r2SCAN meta-GGA predicts that Fe<sub>3</sub>Co<sub>8</sub>Ni<sub>2</sub> (No. 12) (remark: doubtful: it includes the strain energy of another functional's geometry) has a formation energy of -0.03 eV per atom.